formula  system  method  remark  result
2H-tungsten(IV) sulfide  Cl_S–Mo_W complex, 2H polytype, at the measured lattice, charge +1, atom: Mo with 5 S at 2.39 to 2.40 Å and 1 Cl at 2.46 Å, part of the defect  r²SCAN ΔSCF  such values missed their lab check, which had only other elements  core-level Mo 3d binding-energy shift (relative to Mo on W's site at charge 0) 0.64 eV; initial-state part of the Mo 3d shift (relative to Mo on W's site at charge 0) 0.68 eV; final-state (screening) part of the Mo 3d shift (relative to Mo on W's site at charge 0) -0.04 eV
c-diindium trioxide  Mo_In–Zn_In complex, charge +2, on the In site with 6 O at 2.13 to 2.23 Å, atom: Mo with 6 O at 1.81 to 2.18 Å, part of the defect  PBEsol ΔSCF on r²SCAN geometries  such values missed their lab check, which had only other elements; less sure, as charge may have moved towards the hole  core-level Mo 3d binding-energy shift (relative to Mo on In's site at charge +3) -0.46 eV
amorphous Al2O3/monolayer MoS2 stack  Mo atom (bonded to 5 S at 2.37 to 2.39 Å; 2.4 Å from the defect's centre; 2.9 Å into the monolayer MoS2 from the other interface) at an S vacancy (charge -2; spin moment 2 μB; 1.6 Å into the monolayer MoS2 from the interface) in a stack  r²SCAN ΔSCF on HSE06+D3(BJ) geometries  atoms' shifts narrowly missed their lab check; one small model of the interface; the mean of any spin-split line  core-level Mo 3d binding-energy shift (relative to the same atom without the defect) -1.60 eV